Calculated properties

formula	symmetry	case	functional	remark	result
Ge substituting for Al at the Σ5 (310)[001] symmetric tilt grain boundary in θ-CuAl2	-	substituting on the most open Al site, one solute atom per 0.91 nm²	DFT (r2SCAN)	not checked against measurements	segregation energy from substitutional solution in the CuAl₂ bulk (negative when the solute is bound) -0.05 eV
In₂O₃ with an amorphous structure	-	O atom (neighbours In at 2.05 Å (which has 5 O), In at 2.07 Å (5 O), In at 2.09 Å (6 O)), defect-free quenched configuration #6, spectral broadening 1 eV, measured ZnO peak used as the energy calibration standard	r²SCAN with a full core hole	not checked against measurements; a learned potential made the glass	O K-edge absorption cross section at the 1st of 3 peaks 1.00 Mb; O K-edge XANES peak height (absolute cross section, 2nd of 3 peaks) 0.76 Mb; O K-edge XANES intensity at the top of peak 3 of 3 (as a cross section) 0.40 Mb
aqueous conversion of [Ce(C8H4O4)(H2O)8]⁺ (tricapped trigonal prismatic, doublet, ligand bound by 1 carboxyl O) to [Ce(C8H4O4)(H2O)7]⁺ (square antiprismatic, doublet, ligand bound by 1 carboxyl O)	-	balanced by liquid water; ligand, in any protonation state: phthalate	r²SCAN-D4/SMD//B3LYP-D4 with no outer waters	not checked against measurements; Ce's f orbital was held fixed, which can move it by several kJ/mol	standard ΔG at 25 °C -0.3 kJ/mol
Ga-Zn-O in the amorphous phase (Ga:Zn at. ratio 1:5)	-	Zn atom (with a share of the trapped electrons; neighbours O at 1.94, 2.04 and 2.08 Å; nearest metal Zn at 2.40 Å; 4.01 Å from the defect) at interstitial H (charge -1; as a hydroxyl; nearest metals Zn at 2.3 Å, Zn at 2.3 Å, Ga at 2.4 Å, Zn at 2.4 Å and Zn at 2.6 Å)	DFT (r2SCAN)	not checked against measurements; a learned potential made the glass; it may ionize in a larger cell; metals trap two of the electrons, and in HSE06 such forms are almost never as stable as charge +1; without the cell's charged background, about 0.2 eV higher per unit of positive charge; with the core hole its sign may differ	Zn 1s binding energy shift in the initial-state approximation, relative to the Zn mean in the pristine film 0.14 eV; Zn 1s binding energy shift without final-state effects, relative to the same atom in the absence of the defect 0.20 eV
tetragonal zirconium silicate	I4₁/amd	Al in an interstitial position	G0W0@r²SCAN + r²SCAN relaxation energies	a lower state may be missing; the host's gap may be too narrow; the carriers probably lie mostly on the host's atoms; not converged with the cell's size; not checked against measurements	charge-state transition level (+/0) referenced to the VBM 6.23 eV
alpha-quartz silica	-	S at the O position, using elemental reference phases for the atomic chemical potentials	hybrid DFT (HSE06)	not checked against measurements	defect formation energy of the +2 charge state for E_F at the valence band edge 1.95 eV
dissociation RhCl(CO)₂* → RhCl(CO)* + CO* on the Si-terminated RhSi(011) surface (MnP structure, axis setting b < a < c) precovered with 12.6 Si atoms per nm²	-	cell cross-section 1.58 nm^2	harmonic transition-state theory on optB88-vdW//rev-vdW-DF2	the same calculation in rev-vdW-DF2 missed its lab check on clean surfaces' barriers; the search may have missed a lower arrangement of the layer; only an estimate, as no saddle converged; may be too fast, as any rise to the separated fragments isn't counted	log10 γ at 300 °C, γ = reaction probability per gas-surface collision 0.0
SiH3Cl adsorbed on Si-terminated CoSi2(111) precovered with 3.6 CO per nm²	-	1.12 nm² cell	r²SCAN+rVV10//rev-vdW-DF2	the same calculation in rev-vdW-DF2 missed its lab check on clean surfaces	E_ad (negative = bound) -0.39 eV; change in adsorption energy relative to the clean surface (positive = weaker binding) -0.09 eV
P on Ge's site with added H near the interface of pseudomorphic Si0.5Ge0.5 on Si(001)	-	depth in Si₀.₅Ge₀.₅ = 3.5 Å, relative to interface 1	TASK	one site in one model; shallow levels aren't counted; the passivant doesn't stay bonded at the defect	charge state stable throughout the band gap of Si₀.₅Ge₀.₅ 0.00 e
clean Co(0001)	-	surface Co atom (bonded to 9 Co, and to N of the adsorbate; 0.1 Å above the adsorbate-free surface's top heavy atom; one of 3 alike) beside the adsorbed product of the step Ti(NMe2)4 → Ti(NMe2)3* + NMe2*, coverage 1.19 × 10¹⁴ cm⁻²	RPBE ΔSCF on r²SCAN+rVV10 geometries	its lab check passed, but had no case like this; the product may have lower forms; about the mean of a spin-split line	Co 2p3/2 core-level shift with respect to the substrate line -0.09 eV
ninth transition state in the aqueous cleavage of the Si-N bond of SiF2-NH in the ring SiF2NH(SiH2NH)3 (a cluster model of silicon nitride) by water (helped by H3PO4)	-	3 further explicit waters, etchant at 1 mol/L, associative path; at this point: Si-N breaks	B3LYP-D4/C-PCM	-	Si–N(leaving group) distance 2.455 Å; imag. freq. (abs. value) 154 cm-1
reaction Ti(CH3CH(CH3)O)2* → Ti(CH3CH(CH3)O)* + CH3CH(CH3)O* on Si/Ti-terminated C54-TiSi2(131) (axes a < b < c)	-	-	RPBE//rev-vdW-DF2	-	E_TS − E_IS, with the adsorbed reactant as initial state 1.20 eV